β-Si3N4(0001) (6.0 NH2/nm², 6.0 NH/nm²), Cl atom (bonded to Nb; accepting 2 H bonds from N; one of 5 alike) of intact adsorbed NbCl5, coverage 0.67 per nm² by r2SCAN ΔSCF on r2SCAN+rVV10 geometries (remark: not checked against measurements) => initial-state part of the Cl 2p3/2 shift (relative to Cl bonded to Nb in gaseous NbCl5, a mean over 5 such atoms) -1.65 eV
hydrogen-terminated 4H-SiC(0001) with a single Si–H bond on every outermost Si atom, Cl atom (in ClF, which has no bond to the surface; bonded to F) of reacted ClF3 (split into ClF (with no bond to the surface) and 2 × F (on Si)), coverage 1.02 per nm² by r2SCAN ΔSCF on r2SCAN+rVV10 geometries (remark: not checked against measurements; other products may be lower) => initial-state part of the Cl 2p3/2 shift (relative to Cl bonded to 3 F in gaseous ClF3) -5.23 eV
bare Ir(111) slab, Cl atom (bonded to Ge) of intact adsorbed GeCl4, coverage 0.98 per nm² by r2SCAN ΔSCF on r2SCAN+rVV10 geometries (remark: not checked against measurements; partly dissociated, with a bond stretched by over 18%; at best metastable, as a reacted form is lower) => initial-state part of the Cl 2p3/2 shift (relative to Cl bonded to Ge in gaseous GeCl4, after adding the adsorbate-free surface's work function) -0.27 eV
α-cristobalite SiO2(101) with 4.9 Q³ silanols/nm², Cl atom (in Cl3HW; bonded to W; Cl-W 2.27 Å) of the adsorbed product of the step O-WCl4* + AlHMe2 → O-WHCl3* + AlMe2Cl (earlier: WCl5 binds at O-H and loses Cl as HCl), coverage 0.61 per nm² by r2SCAN ΔSCF on r2SCAN+rVV10 geometries (remark: not checked against measurements; the product may have lower forms) => initial-state part of the Cl 2p3/2 shift (relative to Cl bonded to H in gaseous HCl) -0.15 eV
clean C54 TiSi2(001) surface, Cl atom (in Cl3W; bonded to W) of reacted WCl6 (split into Cl3W (on Si and Ti) and 3 × Cl (on Ti)), coverage 0.64 per nm² by r2SCAN ΔSCF on r2SCAN+rVV10 geometries (remark: not checked against measurements; the thin slab distorts; the surface is metastable, as it has a lower form; other products may be lower) => initial-state part of the Cl 2p3/2 shift (relative to Cl bonded to W in gaseous WCl6, after adding the adsorbate-free surface's work function) -2.46 eV
amorphous Al2O3 surface with F at an areal density of 7.2 atoms/nm², Cl atom (bonded to Cl) of intact adsorbed Cl2, coverage 0.90 per nm² by r2SCAN ΔSCF on r2SCAN+rVV10 geometries (remark: not checked against measurements; one small patch, and a learned potential made the glass; the surface is metastable, as it has a lower form) => initial-state part of the Cl 2p3/2 shift (relative to Cl bonded to Cl in gaseous Cl2) 0.83 eV
clean (100) surface of TiN, Cl atom (bonded to W) of intact adsorbed WCl5, coverage 0.86 per nm² by r2SCAN ΔSCF on r2SCAN+rVV10 geometries (remark: not checked against measurements) => initial-state part of the Cl 2p3/2 shift (relative to Cl bonded to H in gaseous HCl, after adding the adsorbate-free surface's work function) -3.36 eV